Calculated properties

Calculations on the reaction C6H6N* + H2 → aniline + H* at a full inhibitor layer of aniline (bound by aniline + OH* → C6H6N* + H2O; 2.7 per nm²) on a-TiO2 slab with 4.1 surface OH per nm² (1.46 nm² cell) with r2SCAN+rVV10 (remark: one patch of a glass that a learned potential made) yield a bond distance of the new H-Ti bond in the final state of 1.71 Å.